{"formula": "BN", "sg": "F-43m", "case": "vacancy of B, charge -2, spin 1/2, about C3v symmetry, nucleus: B with 4 N at 1.52 to 1.59 Å, 1.52 Å from the atom with the most spin, mean of 3 alike", "xc": "r2SCAN on HSE06 geometries", "remark": "in a test radical the isotropic part was over 25% off the all-electron value", "isotropic ¹¹B hyperfine coupling a [MHz]": -21.3, "axial ¹¹B hyperfine coupling b (A∥ = a + 2b) [MHz]": 2.66}